DFT results

- ZrRh2Ga (Fm-3m): DFT-r2SCAN volume 15.6 Å³/atom
- Ba2Ag3Se2S2 (I4/mmm, No. 139): DFT-r2SCAN volume 25.2 Å³/atom
- K2Hg2STeSe (Cm, No. 8): DFT-PBEsol (remark: doubtful) volume 31.3 Å³/atom
- lithium metavanadate (LiVO3) (R-3, No. 148): SCAN volume 9.6 Å³/atom